## gas-phase reaction Si(CH3)3(OCH3) + SiCl(OSiH3)3 → SiCl(CH3)3 + Si(OCH3)(OSiH3)3, second reactant: a molecular model of a chloride; surface modeled: silica
ωB97M-V//ωB97X-D3(BJ) results
remark: not checked against measurements
reaction enthalpy at 298 K: -24.4 kJ/mol
Gibbs energy of reaction at 100 °C and 1 bar: -22.7 kJ/mol
Gibbs energy of reaction at 200 °C and 1 bar: -22.4 kJ/mol
Gibbs energy of reaction at 300 °C and 1 bar: -22.2 kJ/mol
Gibbs energy of reaction at 400 °C and 1 bar: -22.0 kJ/mol